Simulation summary

1. α-Al₂O₃ [R-3c], Ca-Cl pair (Ca_Al–Cl_O), charge +2, spin 1, about C1 symmetry, nucleus: Cl with 3 Al at 2.14 to 2.25 Å and 1 Ca at 2.50 Å, part of the defect, 6.03 Å from the atom with the most spin: HSE06 ³⁵Cl quadrupole coupling constant -13.4 MHz, asymmetry of the EFG tensor 0.86, Voronoi atomic spin population ρ 0.008 electrons, p-orbital spin population in the atom's PAW sphere 0.007 electrons
2. monoclinic ZrO₂, Cl-Ga pair (Cl_O–Ga_Zr), charge -1, spin 1/2, on the O site with 3 Zr at a mean 2.09 Å, about C1 symmetry, nucleus: Cl with 1 Ga at 2.34 Å and 2 Zr at 2.51 to 2.54 Å, part of the defect, 2.51 Å from the atom with the most spin: HSE06 (remark: this charge is never the stable one) ³⁵Cl quadrupole coupling constant -16.9 MHz, asymmetry of the EFG tensor 0.66, Voronoi atomic spin population ρ 0.010 electrons, p-orbital spin population in the atom's PAW sphere -0.001 electrons, integrated d spin density inside the atomic PAW sphere 0.002 electrons